crystal, symmetry, system, method, computed minimum direct band gap [eV]
copper iridium sulfide CuIrS2, "R-3m, No. 166", "(11-20)-oriented surface, 14.3 Å film", r²SCAN, 0.456